First-principles data

We ran r2SCAN+rVV10 on a polar Pca2_1 Hf0.5Zr0.5O2(001) slab between the O faces of two RuO2(100) electrodes shorted together (8 cation planes thick, ordered alloy, rutile RuO2 strained to fit the film, abrupt single-domain model, polarization counted from cubic fluorite, with 1/2 O removed and 1/2 F added for each outermost cation at its top interface, polarized toward the top interface, at the interface that the polarization points toward) (remark: not checked against measurements; an electrode reconstructed; the film reconstructed here) and found that its maximum vertical offset Δz of the film's O from its outermost cations (positive toward the electrode) is 0.81 Å.